DFT results

Task: estimate the r2SCAN on r2SCAN+rVV10 geometries result for intact adsorbed CHF3 on hydroxylated monoclinic HfO2(-111), with 2.3 terminal OH and 2.3 bridging OH per nm² (coverage 0.76 per nm²).
Answer: vacuum-level shift upon adsorption (vs. the adsorbate-free surface) 0.06 eV

Q: What does r2SCAN on r2SCAN+rVV10 geometries give for intact adsorbed ZrCp(NMe2)3 on bare Si(100), with buckled dimers (p(2×2)) (coverage 0.85 per nm²) (remark: partly dissociated, with a bond stretched by over 18%)?
A: The vacuum-level shift upon adsorption (vs. the adsorbate-free surface) is -1.72 eV.

Q: What does r2SCAN on r2SCAN+rVV10 geometries give for reacted SiH2I2 (split into SiH2 (on O and Zr), I (on Zr) and I (with no bond to the surface)) on hydroxylated (-111) face of monoclinic-phase ZrO2 bearing 4.5 bridging OH groups per square nanometer (adsorbed at a surface density of 0.75 × 10¹⁴ per cm²) (remark: other products may be lower)?
A: The vacuum-level shift upon adsorption (vs. the adsorbate-free surface) is 1.29 eV.

Q: What does r2SCAN on r2SCAN+rVV10 geometries give for reacted atomic O (turned into CH3O (with CH3 from the slab, on Si)) on SiO2(101) (α-cristobalite, 4.9 Si–CH3 nm⁻²) (adsorbed at a surface density of 0.61 × 10¹⁴ per cm²) (remark: other products may be lower)?
A: The vacuum-level shift upon adsorption (vs. the adsorbate-free surface) is -0.03 eV.

Q: What does r2SCAN on r2SCAN+rVV10 geometries give for intact adsorbed RuCp2 on bare amorphous InGaZnO4 (coverage 0.86 per nm²) (remark: one small patch, and a learned potential made the glass; a bond of the surface opens)?
A: The vacuum-level shift upon adsorption (vs. the adsorbate-free surface) is -1.81 eV.

Task: estimate the r2SCAN on r2SCAN+rVV10 geometries result for the adsorbed product of the step N-H* + SiH2(NEt2)2 → N-SiH2(NEt2)* + HNEt2 on NH2/NH-terminated β-Si3N4(0001) with 6.0 NH2 nm⁻² and 6.0 NH nm⁻² (adsorbed at a surface density of 0.67 × 10¹⁴ per cm²) (remark: the product may have lower forms).
Answer: vacuum-level shift upon adsorption (vs. the adsorbate-free surface) 0.12 eV

Task: estimate the r2SCAN on r2SCAN+rVV10 geometries result for adsorbed atomic O on amorphous Al2O3 with 7.2 F per nm² (coverage 0.90 per nm²) (remark: one small patch, and a learned potential made the glass; the surface is metastable, as it has a lower form; a bond of the surface opens).
Answer: vacuum-level shift upon adsorption (vs. the adsorbate-free surface) 0.12 eV

Task: estimate the r2SCAN on r2SCAN+rVV10 geometries result for the adsorbed product of the step Si-H* + MoO2Cl2 → Si-MoO2Cl* + HCl on Si0.5Ge0.5(100)-(2×1), with one H on each dimer atom (coverage 0.82 per nm²) (remark: one random arrangement of the alloy; the product may have lower forms).
Answer: vacuum-level shift upon adsorption (vs. the adsorbate-free surface) 0.50 eV

Task: estimate the r2SCAN on r2SCAN+rVV10 geometries result for intact adsorbed TiCl4 on clean MgO(100) (adsorbed at a surface density of 0.71 × 10¹⁴ per cm²) (remark: a bond of the surface opens).
Answer: vacuum-level shift upon adsorption (vs. the adsorbate-free surface) 0.98 eV